Calculated properties

AlEt3 adsorbed on θ-TaN(0001), with a full layer of NH in the places of the next N, 1.12 intact molecules per nm²
functional: rev-vdW-DF2
remark: an idealized termination
shortest Al(adsorbate)-N(surface) bond length: 2.10 Å